DFT results

crystal & symmetry & system & functional & remark & result & observed \\
\hline
akimotoite (magnesium metasilicate) & - & - & DFT-PBE & - & energy difference ΔE with respect to the P21/c phase 113.2 meV/atom & - \\
HfCl3 (hafnium(III) chloride) & P-31m & - & rSCAN & - & calculated electronic band gap 0.00 eV & - \\
Pd2Ni6GeSi7 & Pm & -2.25% strain along [010], no Poisson relaxation & MS2 & - & density of states within about 0.4 eV of the Fermi energy 0.276 states/eV per atom & - \\
NbMo2ReS8 & P-6m2 & - & DFT (LDA) & - & calculated electronic band gap 0.00 eV & - \\
Mn5FeO8 & Cm & - & DFT-r2SCAN & - & magnetic moment per atom 0.07 μB per atom & - \\
Ba3Al2SnO8 & Cm & - & DFT-PBEsol & - & density 6.212 g cm⁻³; average nearest-neighbor distance ⟨dNN⟩ 2.038 Å; lattice constant a 14.10 Å; unit cell dimension b 3.902 Å; cell length c 7.210 Å; β (conventional cell) 106.2 degrees & - \\
MgCd2S3 & P6_3mc & - & DFT-PBE & - & density 3.811 g cm⁻³; average nearest-neighbor distance ⟨dNN⟩ 2.516 Å; lattice constant a 4.149 Å; cell length c 20.18 Å; average nearest-neighbor distance at the 4-coordinate S site 2.536 Å & - \\
Zn2NCl & P3m1 & - & DFT (LDA) & - & G_VRH 21.81 GPa; Hill-averaged Young's modulus 59.08 GPa; C11 157.1 GPa; C12 82.11 GPa; C13 24.24 GPa & - \\
Rb2NaVO4 & P2_1/m & - & PBE+U & - & magnetic moment per atom 0.00 μB per atom & - \\
FeNiB2 & P2_1/m & -0.8% [001] uniaxial strain & PET-OMat-S (machine-learned potential) & - & E_strained − E_unstrained 0.391 meV/atom; uniaxial stress (+ tensile, − compressive) -1.952 GPa & - \\
VFe & Cmmm & - & DFT-PBEsol & - & density of states within about 0.4 eV of the Fermi energy 0.943 states/eV per atom; highest spin magnetic moment among all atomic sites 1.502 Bohr magnetons & VFe (Pm-3m): ordered moment = 0.91 μB (for Fe, ordered alloy, average Fe moment) \\
Fe3TlTe3 & P6_3/m & - & TPSS & - & magnetic moment per atom 0.87 μB per atom & - \\
PbSnBr2I2 & R3m & - & DFT (LDA) & - & average volume per atom 35.0 Å^3/atom & - \\
La2PtCdGe2 & P-6m2 & - & PET-OMAD-S (machine-learned potential) & - & average volume per atom 23.5 Å^3/atom & - \\
HfTiV2O8 & C222 & biaxially strained by -1.5% in the (010) plane, cell otherwise fixed & DFT-PBEsol & - & average nearest-neighbor distance ⟨dNN⟩ 1.889 Å; min. Hf–1NN distance 1.989 Å; distance from hafnium to the furthest atom in its first coordination sphere 2.110 Å & - \\
WMoSi4 & P2 & +3% biaxial strain in the (001) plane, other dimensions held & revPBE & doubtful: it includes the strain energy of another functional's geometry & E_strained − E_unstrained 3.979 meV/atom & - \\